Calculated properties

trigonal MgTi₂N₃ (magnesium titanium nitride) (space group P-3m1), spin-orbit: if heavy by phonons alone in r2SCAN, at 300 K => phonon contribution to the electrical resistivity at 300 K 70.38 μΩ·cm, conduction-electron mean free path at 300 K calculated with r2SCAN plus any correction for spin-orbit interaction 2.3 nm